Computed values

With DFT (PBEsol), we obtain for In6P3Sb2As in P31m a ρ of 5.299 g/cm^3, a mean nearest-neighbour (NN) spacing of 2.605 Å, a lattice parameter a of 7.477 Å, a unit-cell edge length c of 7.120 Å, an average distance between As and its 4 nearest neighbours of 2.609 Å and an average distance between Sb and its 4 nearest neighbours of 2.772 Å.
Calculations on substitutional vanadium on the Ta site in tantalum niobium tungsten phosphide TaNbWP₃ in P3m1, #156 (substitution level 1/4) with optB86b-vdW yield an electronic density of states near the Fermi level (within about 0.4 eV) of 0.364 states/eV per atom.
Calculations on the (001) surface plane of tungsten germanide WGe₂ in I4/mmm, #139 (8.3-Å-thick slab) with DFT (PBE) yield an electronic density of states near the Fermi level (within about 0.2 eV) of 0.665 states/eV per atom.
Calculations on the Sn(110) surface in Fm3̄m, #225 (8.4-Å-thick slab) with DFT (r2SCAN) yield a work function φ of 4.06 eV. Measurements on Sn (I41/amd) find a work function of 4.5 eV.
With DFT (r2SCAN), we obtain for Ge_Al (4-fold site) in PtCuAl₄ intermetallic in R3̄m, #166 (substitution level 1/16) an energy of substitution of 0.69 eV.
With DFT (PBEsol), we obtain for the (010) surface of GeSi5 in Imm2 (11.6 Å film, hydrogen-capped) a slab thickness between the outermost non-H nuclei of 9.677 Å and a shortest distance between non-H atoms of 2.346 Å.
Calculations on the (110) surface of TiTaSi4 in F222 (4.1 Å film) with DFT (PBE) yield a theoretical E_g of 0.00 eV.
Calculations on P_C in anti-CdI2-type Ta₂C (substitution level 1/9) with DFT (PBE) (remark: doubtful: it includes the strain energy of another functional's geometry) yield an energy of substitution of 1.79 eV.
Calculations on a two-dimensional (2D) nanosheet of tin platinum sulfide SnPtS₄ in C2/m, #12 (1L) with PET-OMat-S+D3(BJ) (machine-learned potential) yield a cleavage energy E_cl of 0.35 J/m².
Calculations on the C54-TiSi₂(001) surface (10.6-Å-thick slab) with DFT (LDA) yield an electronic density of states near the Fermi level (within about 0.2 eV) of 0.559 states/eV per atom.
Calculations on Hg substituting for Al in GaAlPSb in P3m1 (11.1% Hg) with DFT (PBEsol) yield a lattice parameter a of 4.072 Å, a unit-cell edge length c of 6.852 Å, a mean distance between the dopant and its 4 nearest neighbours of 2.654 Å and a change in cell volume per atom of 0.349 %.
Calculations on L12 NiPt3 in Pm-3m with DFT (PBE) (remark: not the ground state) yield an electronic density of states near the Fermi level (within about 0.4 eV) of 1.505 states/eV per atom, a spin polarisation near the Fermi level of -28.69 %, a max. atomic spin moment m_s of 0.640 μB, a Drude ħω_p (rms average over x, y and z) of 6.952 eV, a direction-averaged ρλ of 4.495 10⁻¹⁶ Ω m² and a ΔH_mix from the Fm3̄m end members Ni and Pt of -68.13 meV atom⁻¹.
Calculations on the manganese titanium selenide MnTiSe₃ in P1, #1 with DFT (LDA) yield an electronic density of states near the Fermi level (within about 0.4 eV) of 0.599 states/eV per atom and a max. atomic spin moment m_s of 4.122 μB.
Calculations on a (100)-oriented film of tungsten phosphide WP (~9 Å thick) with DFT (r2SCAN) yield a work function φ of 5.02 eV.
With DFT (r2SCAN), we obtain for PbSnSeTe in R3m (remark: doubtful: it includes the strain energy of another functional's geometry) an E_form of -0.46 eV per atom.
Calculations on the HgZnSSe(112̄0) surface in P3m1, #156 (6.2-Å-thick slab) with hybrid DFT (HSE06) yield an electron affinity (EA) of 4.00 eV.
Calculations on Ru_Fe in FeCu₄Al₅ intermetallic in P4/mmm, #123 (substitution level 1/4) with PET-OMat-S (machine-learned potential) yield an energy of substitution of -0.65 eV.
Calculations on Ag substituting for Mg in Mg2Al5 in I4/mmm (1 in 10) with DFT (PBE) yield an electronic density of states near the Fermi level (within about 0.4 eV) of 0.356 states/eV per atom.
Calculations on Cr3Fe3Ir2 in P-6m2 with DFT (LDA) yield a lattice parameter a of 5.086 Å and a unit-cell edge length c of 4.010 Å.
With DFT (LDA), we obtain for the (0001) surface of hcp Co in P63/mmc (10.1 Å film) a theoretical E_g of 0.00 eV. Experiment gives bulk Co (P63/mmc) a band gap of 0 eV (a metal, no gap).
With PET-OMAD-S (machine-learned potential), we obtain for v_N⁰ (next to 6 Ti) in hafnium titanium nitride HfTi₂N₃ in P3̄m1, #164 (24-atom supercell, elemental reference states) a formation energy of 2.86 eV.
Calculations on a two-dimensional (2D) nanosheet of Zr₄S₄Te₃Se with DFT (PBE) (remark: doubtful) yield a VBM depth below vacuum of 4.95 eV.
Calculations on PI₃ in R3̄, #148 with DFT (LDA) yield a B_0 of 30 GPa.
With DFT (PBEsol), we obtain for the nickel thallium aluminum nitride Ni₆TlAlN₂ in P4/mmm, #123 a lattice parameter a of 3.782 Å and a unit-cell edge length c of 7.607 Å.
With PBE+D3(BJ), we obtain for a sheet of BiSbS3 in R3m (1 layer) (remark: doubtful) a VBM depth below vacuum of 6.05 eV.
Calculations on the (010) surface of Ag2CuSn in Pm (20.6 Å film) with DFT (PBEsol) yield a γ_surf of 0.82 J/m².
Calculations on a two-dimensional (2D) nanosheet of Janus SnSSe in P3m1, #156 (1L) with PBE+D3(BJ) (remark: doubtful) yield a VBM depth below vacuum of 6.30 eV.
Calculations on Sn_In in indium gallium nitride InGaN₂ in R3m, #160 (substitution level 1/7) with PBE+D3(BJ) (remark: doubtful: it includes the strain energy of another functional's geometry) yield an energy of substitution of 0.36 eV.
Calculations on the rock salt CaSe(001) surface (5.9-Å-thick slab) with DFT (r2SCAN) (remark: doubtful: it includes the strain energy of another functional's geometry) yield a γ_surf of 0.42 J/m².
With DFT (PBEsol), we obtain for the rock salt ZrC(110) surface in Fm3̄m, #225 (9.9-Å-thick slab) a theoretical E_g of 0.00 eV.
With EAM (force field), we obtain for Co2PtAl in Pmmm a B_0 of 169 GPa.
With r2SCAN+D3(BJ), we obtain for Sr₂Pb₃ intermetallic in P4/mbm, #127 (remark: doubtful: it includes the strain energy of another functional's geometry) an E_form of -0.59 eV per atom.